r2SCAN+rVV10 predicts that Rb2Pa2PuTe6 [C2/m, no. 12] has a magnetic moment of 0.73 μ_B/atom.
r2SCAN+U+rVV10 gives TlPbFe2I8 [P1, no. 1] a magnetic moment of 0.00 μ_B/atom.
r2SCAN gives ScRu5Ga4 [P4/mmm, no. 123] a magnetic moment of 0.06 μ_B/atom.
r2SCAN+rVV10 predicts that Au2NpBr6 [C2/c, no. 15] has a magnetic moment of 0.33 μ_B/atom.
r2SCAN predicts that TaNb3S6 [P6322, no. 182] has a magnetic moment of 0.00 μ_B/atom.
r2SCAN gives Sc2FePtC [P4/mmm, no. 123] a magnetic moment of 0.00 μ_B/atom.
r2SCAN gives Zr5VSb2 [I4/mcm, no. 140] a magnetic moment of 0.00 μ_B/atom.
r2SCAN predicts that V2Co2GaSb [I-42d] has a magnetic moment of 0.00 μ_B/atom.
r2SCAN+rVV10 predicts that K4ThPu3S8 [R-3m, no. 166] has a magnetic moment of 1.00 μ_B/atom.
r2SCAN gives La5Mg4Ga4 [I4/m, no. 87] a magnetic moment of 0.17 μ_B/atom.
r2SCAN gives CaCo2ZnGe2 [P-3m1, no. 164] a magnetic moment of 0.22 μ_B/atom.
r2SCAN+rVV10 gives K3CeBi2Se6 [C2/m, no. 12] a magnetic moment of 0.08 μ_B/atom.
r2SCAN+U gives CoPtNpO6 [P-31c, no. 163] a magnetic moment of 0.44 μ_B/atom.
r2SCAN predicts that Ac2VN3 [C2/c, no. 15] has a magnetic moment of 0.12 μ_B/atom.
r2SCAN+rVV10 gives Ra3MnN3 [P63/m, no. 176] a magnetic moment of 0.00 μ_B/atom.
r2SCAN gives Mn2Al3 [P4132] a magnetic moment of 0.00 μ_B/atom.